## tetragonal Pd2Au2Al (I4/mmm, tetragonal), (110) facet, 8.2 Å slab
DFT (LDA) results
work function φ: 5.05 eV

## trigonal Ni2In2Bi (P3m1, trigonal), (11-20) facet, 8.8 Å slab
MS-PBEl results
work function φ: 4.03 eV

## tetragonal Ti2Mo2Rh (I4/mmm, tetragonal), (110) facet, 4.4 Å slab
r2SCAN+SOC results
work function φ: 4.30 eV

## tetragonal Zr4RuRh (P4/mmm, tetragonal), (101) facet, 6.2 Å slab
DFT-HSE06 results
work function φ: 2.94 eV